Calculated properties

According to r2SCAN+SOC, PtRh₂Ru (100) (#139) (film thickness 5.7 Å) has a DOS within ~0.2 eV of EF of 1.345 states/eV per atom.
According to r²SCAN, Ru substituting for Si in zinc-blende SiGe (F-43m) (1 in 16) has a substitution energy of 1.4 eV.
According to vdW-DF, Br_O (site 4 of 4) in squaric acid (C₂HO₂) (1 of 16 replaced) has a M_tot per cell of 1 μB and a max. atomic spin moment ms of 0.358 μB.
At the LDA level, Sn₂TiIn₃O₆ (#12) (remark: doubtful: it includes the strain energy of another functional's geometry) shows an E_form of -1.6 eV atom⁻¹.
At the HSE06 level, AlGaBAs₃ (010) (#8) (film thickness 3.8 Å) shows an ionisation energy of 5.8 eV.
According to r²SCAN, NiMg₂Si (10-10) (#194) (film thickness 10.6 Å) has a surface energy of 1.5 J/m².
At the mBEEF level, the (010) surface of MoPt2SiGe2 (Pmc21) (9.3 Å film) shows a work function φ of 4.4 eV.
According to r²SCAN, Ga₄Ti₂Ca (#139) has an E_form of -0.5 eV atom⁻¹.
At the r²SCAN level, Al₂Ag₄Mg (0001) (#166) (film thickness 20.8 Å) shows a calculated E_gap of 0.0 eV.
According to GW (G0W0 from r2SCAN), Cu2ZnSnS4 (Pmn21) has a calculated HOMO-LUMO energy gap ΔEHL of 0.487 eV.
According to r2SCAN+D3(BJ), Li_Sn (site 1 of 7) in Sn₇CdO₈ (#99) (1 of 14 replaced) has a unit cell dimension a of 3.799 Å, a unit-cell parameter c of 18.65 Å, a mean dopant–neighbour distance over the 4 closest atoms of 1.997 Å and a ΔV_atom/V_atom of -1.333 %.
According to r²SCAN, Zn_In in Ga₅InSb₆ (#1) (1 of 4 replaced) (remark: doubtful) has a substitution energy of 0.2 eV.
At the HSE06 level, Sn_Ga (next to 3 As and 1 P) in Al₃Ga₃P₂As₄ (#25) (1 of 6 replaced) (remark: doubtful: it includes the strain energy of another functional's geometry) shows a substitution energy of 2.0 eV.
At the PET-OMat-S (machine-learned potential) level, Sn₅CdSe₆ (#12) shows a bulk modulus of 47 GPa.
At the HSE06 level, GaAlAgLiS₄ (#82) shows a D_calc of 3.395 g/cm3, a mean distance to the closest neighbouring atom of 2.325 Å, a unit cell dimension a of 5.665 Å, a unit-cell parameter c of 10.36 Å, a mean separation ⟨d⟩ between aluminum and its 4 closest neighbors of 2.259 Å and a mean separation ⟨d⟩ between gallium and its 4 closest neighbors of 2.290 Å.
According to HSE06, the (100) surface of Na3GaI4 (I4/mmm) (6.4 Å film) has an electron affinity (EA) of 2.0 eV.